Compound, Space group, Case, Functional, Remark, Result, experiment
As2CaPd2, -, "(100) surface slab, film thickness ~9 Å, plane indexed on the ordered lattice, Sb replacing the outermost As atoms", DFT (r2SCAN), -, work function 4.28 eV, -
hexagonal O3W, "P6/mmm, hexagonal", -, DFT (PBEsol), -, Voigt–Reuss–Hill shear modulus 117.3 GPa; VRH-averaged elastic modulus E 290.9 GPa; elastic stiffness coefficient c11 390.2 GPa; elastic stiffness coefficient c12 91.44 GPa; elastic stiffness coefficient c13 32.45 GPa; elastic stiffness coefficient c33 596.6 GPa, -
HfSSe, P21/m, "sheet, 2 layers", PW91, -, electron affinity χ 5.20 eV, -
BrCl3Mg2, "P3m1, trigonal", "neutral Cl vacancy (site 3 of 3), calculated in a cell of 24 atoms", DFT (r2SCAN), -, calculated widest gap in the density of states around E_F 2.429 eV; calculated HOMO-LUMO gap 0.770 eV, -
AuGa(100), "Pnma, orthorhombic", 9.3 Å thick film, DFT-LDA, doubtful: it includes the strain energy of another functional's geometry, surface energy γ 1.15 J/m^2, -
BrCl5Cs2Sn(100), "I4mm, tetragonal", 11.1 Å thick film, PET-OMat-S (machine-learned potential), -, surface energy γ 0.07 J/m^2, -
Fe2Ni, P-3m1, -, MEAM (force field), -, V/N 11.6 A^3/atom, -
Si-II(110), -, 8.5 Å thick film, SCC-DFTB (tight binding), "doubtful: the k-mesh, or the interpolation on it, may be too coarse", density of states within about 0.2 eV of the Fermi energy 0.393 states/eV per atom, -
Al4CuRu(101), "P4/mmm, tetragonal", 6.7 Å thick film, DFT (PBEsol), -, work function 4.35 eV, -
t-HfO2(100), -, 5.4 Å thick film, rev-vdW-DF2, -, calculated band gap 2.46 eV, bulk HfO2 (phase not stated): band gap 5.8 eV (approximate value)
HfO8TiZr2, "C222, orthorhombic", "neutral O vacancy (next to 1 Ti and 2 Zr), calculated in a cell of 36 atoms", HSEsol, -, calculated widest gap in the density of states around E_F 3.107 eV; calculated HOMO-LUMO gap 1.468 eV, -
S4SnTi, "P-3m1, trigonal", "Ta at the Ti position, 1 out of 4", PBE+D3(BJ), -, unit cell dimension a 3.521 Å; lattice constant c 11.41 Å; avg. dopant–NN distance (6 neighbors) 2.472 Å; relative change in volume per atom -0.059 %, -
AgLiTe(110), "F-43m, cubic", 9.2 Å thick film, DFT (PBE), -, calculated band gap 1.21 eV, -
CuS3Ta(001), "Pnma, orthorhombic", 11.7 Å thick film, SevenNet-0 (machine-learned potential), -, surface energy γ 0.17 J/m^2, -
Ge(110), -, "hydrogen-terminated film, 4.0 Å thick", DFT (PBE), -, ionization potential 4.99 eV, -
In2GaSb3, Imm2, -, DFT (PBEsol), -, bulk modulus K 45 GPa, -
AlGaIn2Sb4, "Pmm2, orthorhombic", "neutral In vacancy, calculated in a cell of 32 atoms", DFT (PBE), -, average nearest-neighbor outward relaxation at the defect site -0.366 Å; maximum host-atom displacement 0.427 Å, -
AlGa(100), "Aem2, orthorhombic", 18.3 Å thick film, LDA (VWN), doubtful, density of states within about 0.2 eV of the Fermi energy 0.201 states/eV per atom, -
NbO4Ti(100), "Cmmm, orthorhombic", 6.6 Å thick film, DFT (PBE), -, density of states within about 0.2 eV of the Fermi energy 0.443 states/eV per atom, -
theta-Al2O3(001), -, 21.9 Å thick film, PBE+D3(BJ), -, electron affinity χ 3.87 eV, Al2O3 (phase not stated): electron affinity 1 eV
Ge2SbTe5Y, "P3m1, trigonal", "Pb at the Sb position, 1 out of 4", rev-vdW-DF2, -, calculated widest gap in the density of states around E_F 0.523 eV; calculated HOMO-LUMO gap 0.000 eV, -
1T-PdTe2(10-10), -, 17.7 Å thick film, WC, -, density of states within about 0.2 eV of the Fermi energy 0.459 states/eV per atom, -
PbCdTe2, R-3m, "(11-20) surface, 4.4 Å film", WC, doubtful: it includes the strain energy of another functional's geometry, surface energy γ 0.20 J/m^2, -
HfO4Zr, "I41/a, tetragonal", -, DFT (PBE), -, calculated band gap 4.30 eV, -